DFT results

crystal	space group	case	method	remark	result
CuO	P42/mmc	under +1.5% of biaxial strain in the (001) plane	revTPSS	-	DOS near EF (about ±0.4 eV) 0.554 states/eV per atom
Ti3Ni4	R-3, No. 148	point defect Pt(Ni) (8-fold site), site fraction 1/16	GGA-PBEsol	-	DOS near EF (about ±0.4 eV) 0.898 states/eV per atom
Ca2Cu4ZnGe3	P-4m2, No. 115	point defect Zn(Cu) (q = 0) (site 2 of 3), 30-atom supercell	GGA-PBEsol	-	DOS near EF (about ±0.4 eV) 0.391 states/eV per atom
Pd5Au2Ag	Pbam	neutral Pd vacancy (site 3 of 3), 32-atom cell	r²SCAN	-	DOS near EF (about ±0.4 eV) 1.027 states/eV per atom
EuAg4In8	C2/m, No. 12	point defect Li(Ag), site fraction 1/8	HSE	-	DOS near EF (about ±0.4 eV) 0.305 states/eV per atom; electron spin polarization in an energy window around EF 0.63 %; total spin magnetic moment of the cell 14.23 μB; maximum local spin moment 7.033 μB
NbRhPtCu	I-4m2	Pd substituting for Rh, 1 in 8	r2SCAN+rVV10	-	DOS near EF (about ±0.4 eV) 0.394 states/eV per atom
La2VRh3As4	P-4m2, No. 115	-	r²SCAN	-	DOS near EF (about ±0.4 eV) 0.464 states/eV per atom; electron spin polarization in an energy window around EF 9.07 %; maximum local spin moment 2.218 μB
FeCo2Si2	Pmma, No. 51	-	OFR2	-	DOS near EF (about ±0.4 eV) 0.681 states/eV per atom; electron spin polarization in an energy window around EF -23.45 %; maximum local spin moment 2.073 μB
CaCo4Cu3O12	Im-3, No. 204	point defect Ni(Co), site fraction 1/8	TM	-	DOS near EF (about ±0.4 eV) 0.401 states/eV per atom; electron spin polarization in an energy window around EF -8.06 %; total spin magnetic moment of the cell 12.63 μB; maximum local spin moment 1.384 μB
ZrIrAs	P31m, No. 157	-	r2SCAN+rVV10	-	DOS near EF (about ±0.4 eV) 0.557 states/eV per atom
TaNb3As2P2	C2, No. 5	point defect V(As) (q = 0) (site 2 of 2), 32-atom supercell	GGA-PBEsol	-	DOS near EF (about ±0.4 eV) 0.381 states/eV per atom
NaCl-type scandium monosulfide	-	point defect Y(Sc), site fraction 1/27	SG4	-	DOS near EF (about ±0.4 eV) 0.517 states/eV per atom
3R-niobium diselenide	-	-	r2SCAN+D3(BJ)	-	DOS near EF (about ±0.4 eV) 0.712 states/eV per atom
Sn3Si7	Imm2, No. 44	point defect Bi(Si) (site 1 of 7), site fraction 1/21	r2SCAN+SOC	-	DOS near EF (about ±0.4 eV) 0.150 states/eV per atom
Zr3Ta2Ti3Si8	Pm	neutral Ti vacancy (site 3 of 3), 32-atom cell	HSE03	-	DOS near EF (about ±0.4 eV) 0.361 states/eV per atom
nickel aluminum oxide	I4_1/amd, No. 141	-	vdW-DF-C09	-	DOS near EF (about ±0.4 eV) 0.436 states/eV per atom; electron spin polarization in an energy window around EF -99.91 %; maximum local spin moment 1.597 μB
La3Cu	Pnma, No. 62	point defect Lu(La) (15-fold site), site fraction 1/24	BEEF-vdW	-	DOS near EF (about ±0.4 eV) 1.392 states/eV per atom
Hf3Zr3NbN8	R-3m, No. 166	point defect W(Zr), site fraction 1/6	GGA-PBEsol	-	DOS near EF (about ±0.4 eV) 0.291 states/eV per atom
TaPd6Bi	P4/mmm, No. 123	-	optPBE-vdW	-	DOS near EF (about ±0.4 eV) 0.566 states/eV per atom
Ca3Cu2Al7	C2/m, No. 12	-	GGA-PBEsol	doubtful: it relaxed to a cell whose proportions differ from the given one's by over 8%	DOS near EF (about ±0.4 eV) 0.386 states/eV per atom
Ag6Zn6Sn	C2/m	neutral Sn-on-Zn antisite (site 2 of 2), 26-atom cell	HSE	-	DOS near EF (about ±0.4 eV) 0.207 states/eV per atom
YbPdCu4	F-43m, No. 216	point defect Pt(Cu), site fraction 1/16	HSE	-	DOS near EF (about ±0.4 eV) 0.287 states/eV per atom
Rb2PdPtO4	Pm	neutral Rb vacancy (next to 6 O and 3 Pt), 32-atom cell	r2SCAN-L	doubtful: the average over energy may be far from the value at the Fermi level itself, and can even change the other way	DOS near EF (about ±0.4 eV) 0.777 states/eV per atom
FeCo3Ni3	P63/m	neutral Fe-on-Ni antisite, 28-atom cell	HSE12s	doubtful: the cells may be in different spin or electronic states, so their differences needn't come from the stated change	DOS near EF (about ±0.4 eV) 0.233 states/eV per atom; electron spin polarization in an energy window around EF -15.03 %; total spin magnetic moment of the cell 51.69 μB; maximum local spin moment 3.568 μB